| Crystal | Space group | System | Theory | Remark | Result |
|---|---|---|---|---|---|
| gas-phase dissociative electron attachment e⁻ + Hf(NMe2)(OH)3 → Hf(NMe2)(OH)2 + OH⁻ | - | - | ωB97M-V//ωB97X-D3(BJ) | not checked against measurements | thermochemical threshold energy at 0 K 3.95 eV |
| Pbcn Hf$_{0.5}$Zr$_{0.5}$O$_{2}$ (101) slab in vacuum (3 cation layers) | - | orientation given in the axes of a 4.9 × 5.7 × 5.2 Å cell, Hf planes alternating with Zr planes, both faces clean | r2SCAN+rVV10 | not checked against measurements; the film left that phase as it relaxed, and what it became depends on the search | excess energy per surface area (mean of both faces, relative to the crystal) 1.506 J/m²; energy relative to the bulk monoclinic (P21/c) phase 1413.8 meV per cation; magnitude of the difference between its faces' vacuum levels 0.03 eV |
| Al(CH$_{3}$CH(CH$_{2}$)CH$_{3}$)3F → Al(CH$_{3}$CH(CH$_{2}$)CH$_{3}$)3 + F (all species adsorbed, RuAl(100), Al termination) | - | - | harmonic transition-state theory on RPBE//rev-vdW-DF2 | only an estimate, as no saddle converged | log10 of the forward rate constant in s⁻¹ (200 °C) 5.2; log10 of the forward rate constant in s⁻¹ (300 °C) 6.5; log10 of the forward rate constant in s⁻¹ (400 °C) 7.5; log10 of the backward rate constant in s⁻¹ (300 °C, per site at unit coverages) 13.1 |
| amorphous TiO$_{2}$ with 4.1×10¹⁴ OH/cm² | - | reaction MoO2(acac)2 → MoO2(acac)* + acac* (MoO2(acac)2 = bis(acetylacetonato)dioxomolybdenum), 1.46 nm² of surface per supercell | ωB97M-V//r2SCAN+rVV10 | r2SCAN+rVV10 missed its lab check on barriers; a higher saddle may lie on the way; an unconfirmed saddle; one patch of a glass that a learned potential made | transition-state energy (relative to the separated reactants) -0.95 eV |
| monoclinic hafnium oxide | P2$_{1}$/c | vacancy-fluorine pair (v$_{O}$–F$_{O}$), 4-fold Hf-coordinated O site (mean distance 2.20 Å) and 3-fold Hf-coordinated O site (mean distance 2.08 Å), total magnetic moment 1 μB for q = 0 and 0 μB for q = -1 | HSE06 | - | mass-weighted displacement ΔQ between the charge states (0/-1) 2.10 amu^½ Å; largest displacement of an atom between the charge states (0/-1) 0.09 Å |
| free-standing InSe monolayer with Si at the In site | - | - | r2SCAN+rVV10 | depends on the cell's size; not checked against measurements | formation energy when neutral (from diamond-structure Si and solid In) 1.89 eV |
| clean, distorted cubic TaN(100) surface | - | surface Ta atom (bonded to 5 N, and to Cl of the adsorbate; 0.5 Å below the adsorbate-free surface's top heavy atom) beside reacted SiMe3Cl (split into C3H9Si (on Ta) and Cl (on Ta)), at a coverage of 0.65/nm² | RPBE ΔSCF on r2SCAN+rVV10 geometries | its lab check passed, but had no case like this; the thin slab distorts; the surface is metastable, as it has a lower form; the slab is probably too thin, so it may be 0.4 eV off; other products may be lower | core-level Ta 4f7/2 binding-energy shift (relative to the substrate's own line) -0.02 eV |
| In$_{2}$O$_{3}$ in the amorphous state | - | O atom (neighbours In at 2.12 Å (which has 4 O), In at 2.16 Å (5 O), In at 2.19 Å (5 O), In at 2.55 Å (5 O); 2.62 Å from the defect) at interstitial H (charge -1; as H on metal; nearest metals In at 1.8 Å, In at 2.0 Å, In at 2.8 Å, In at 3.2 Å and In at 3.3 Å) | HSE06 ΔSCF on r2SCAN geometries | not checked against measurements; a learned potential made the glass; usually not the lowest form at this charge; without the cell's charged background, about 0.2 eV higher per unit of positive charge | core-level O 1s binding-energy shift (relative to its element's mean in the defect-free film) -0.23 eV |
| monoclinic gallium oxide | - | nitrogen-fluorine pair (N$_{O}$–F$_{O}$), charge +1, spin 1/2, on the O site with 3 Ga at a mean 1.91 Å and the O site with 3 Ga at a mean 1.87 Å, about C1 symmetry, nucleus: Ga with 1 N at 1.93 Å and 4 O at 1.94 to 2.08 Å, 1.93 Å from the atom with the most spin | PBEsol on HSE06 geometries | - | net spin on the atom (in its Voronoi cell) -0.002 electrons |
| ruthenium (Ru) | P6$_{3}$/mmc | O$_{i}$ diffusion, slowest axis, ∥ (001) plane | PBEsol + harmonic transition-state theory on rescaled r2SCAN geometries and vibrations | the same calculation in r2SCAN missed its lab check on diffusivities; reaching this path from the most stable site may cost more | log10 of the diffusivity in m²/s (100 °C) -24.9; log10 of the diffusivity in m²/s (400 °C) -16.6; log10 of the diffusivity in m²/s (800 °C) -12.7; activation energy of diffusion (Arrhenius slope at 400 °C) 1.39 eV; log10 of the diffusion prefactor D0 in m²/s (400 °C) -6.2 |
| the aqueous equilibrium [Al(H3SiO4)(H2O)5]²⁺ + H3SiO4⁻ ⇌ [Al(H3SiO4)2(H2O)4]⁺ + H2O | - | ligand, in any protonation state: silicate | ωB97M-V/SMD//B3LYP-D4 with 12 explicit outer waters plus a DLPNO-CCSD(T) correction found without them | the same calculation in ωB97M-V/SMD missed its lab check; the method's mean absolute error on like measurements is 2.3 log units | log10 of the binding constant at 25 °C 4.8 |
| a 4-atom Ti cluster on monolayer WSe2 | - | lowest form found, unreacted with the surface | r2SCAN+rVV10 | this method missed its lab check; rests on an intact structure that is metastable against reacting with the surface | energy to detach one atom as an isolated adatom 1.51 eV |
| gaseous SiF4⁻ | - | doublet, anion of: silicon tetrafluoride | ωB97X-D3(BJ) | the ion is at best metastable | shortest Si-F distance (center to ligand) 1.641 Å; longest Si-F distance (center to ligand) 1.688 Å; smallest F-Si-F angle 95 degrees; largest F-Si-F angle 165 degrees |
| a-InGaZnO$_{4}$ (low density, 4.75 g/cc) | - | O atom (bonded to 2 In and 1 Zn at 1.94 to 2.09 Å), quenched, defect-free, sample ID 5 | LAK on r2SCAN geometries | such values missed their lab check; a learned potential made the glass | quadrupole coupling C_Q of ¹⁷O 3.93 MHz |
| reaction CHC* → CH* + C* on Si-terminated hexagonal MoSi2(10-11) | - | - | harmonic transition-state theory on rev-vdW-DF2 | this method missed its lab check on barriers | log10 of the forward rate constant in s⁻¹ (200 °C) -6.9; log10 of the forward rate constant in s⁻¹ (300 °C) -3.4; log10 of the forward rate constant in s⁻¹ (400 °C) -0.8; log10 of the backward rate constant in s⁻¹ (300 °C, per site at unit coverages) -1.8 |
| P42/nmc-phase HfO$_{2}$ whose cation sites are 6.25% La and whose O sites are 1.56% vacant, the vacancies compensating the dopant | - | zero pressure, one Hf$_{30}$La$_{2}$O$_{63}$ SQS | HSE06 | not checked against measurements; the tetragonal cell is distorted, and is tetragonal only on average | calculated band gap (counting any defect levels) 5.92 eV |
| nickel monosilicide (NiSi) | Pnma | titanium-on-silicon substitution (Ti$_{Si}$) | r2SCAN + defect scattering theory | not checked against measurements | residual resistivity in the dilute limit (averaged over directions) 19.2 μΩ cm per at.%; residual resistivity in the dilute limit (along a) 14.6 μΩ cm per at.%; residual resistivity in the dilute limit (along b) 24.5 μΩ cm per at.%; residual resistivity in the dilute limit (along c) 18.4 μΩ cm per at.% |
| Al/V co-substituted ZrO$_{2}$ (monoclinic, P21/c) with cation fractions of 6.25% and 6.25%, respectively | - | zero pressure, one Zr$_{28}$Al$_{2}$V$_{2}$O$_{64}$ SQS | r2SCAN+rVV10 | not checked against measurements | shortest edge of the pseudocubic cell 5.106 Å; middle edge of the pseudocubic cell 5.130 Å; longest edge of the pseudocubic cell 5.344 Å |
| Cu on Ga's site with added H near the interface of amorphous Al2O3 on amorphous InGaZnO4 | - | 1.9 Å into the amorphous InGaZnO4 from interface 1 | HSE06 | one site in one model; its depth differs with its charge | net spin moment (charge state +3) 0.00 μB |
| N_O defect in a-In-Zn-O (In/Zn = 1/1) | - | O site with d(O–Zn) = 1.95 Å and d(O–In) = 2.05, 2.11 Å in the defect-free cell | HSE06 (relaxed in HSE06) | a learned potential made the glass; not checked against measurements, and a related check on crystals missed; one site in one model | transition level below conduction band (+1/0) 0.07 eV; transition level below conduction band (0/-1) 0.50 eV; transition level above valence band (+1/-1) 1.89 eV; transition level above valence band (+1/0) 2.10 eV; transition level above valence band (0/-1) 1.67 eV |
| gas-phase DEA channel Ir(CO)(NH$_{3}$) + e⁻ → Ir(CO)⁻ + NH$_{3}$ | - | - | ωB97M-V//ωB97X-D3(BJ) | not checked against measurements; unsure, as CCSD(T) disagrees; includes a large, rough spin-orbit shift | thermochemical threshold energy at 0 K 0.87 eV |
| amorphous mixed oxide of indium, gallium and zinc in the atomic proportions 3:1:1 | - | O atom (bonded to 3 In; 3.95 Å from the defect) at interstitial H (charge +1; as a hydroxyl; nearest metals In at 2.4 Å, In at 2.5 Å, In at 2.6 Å, Ga at 3.1 Å and In at 3.1 Å) | r2SCAN | such values missed their lab check; a learned potential made the glass | quadrupole coupling C_Q of ¹⁷O 4.32 MHz; field-gradient asymmetry η 0.58 |
| AlCl$_{2}$* → AlCl* + Cl* on Al/Sc-terminated Al$_{3}$Sc(111) | - | - | rev-vdW-DF2 | this method missed its lab check | activation barrier from the adsorbed reactant 0.21 eV |
| interstitial O in amorphous Ga-Zn oxide (Ga:Zn = 5:1) | - | at a site where it rests at charge 0 as a peroxide ion, with O bonded to Ga at 1.94 Å, Ga at 2.27 Å, and O bonded to Ga at 1.92 Å, Zn at 2.25 Å, Ga at 2.32 Å | HSE06 | a learned potential made the glass; not checked against measurements, and a related check on crystals missed; the RPA puts such levels lower in energy; one site in one model | transition level below conduction band (0/-2) 1.86 eV |